DFT results

- Ca6InGaO2 (Fm-3m), at 1 GPa: PBEsol (remark: without LO-TO splitting) highest Γ-point phonon frequency 342 1/cm
- Zn2LaSi2 (No. 123), on the lattice of Mg2LaSi2: LAK DOS within ~0.2 eV of EF 0.270 states/eV per atom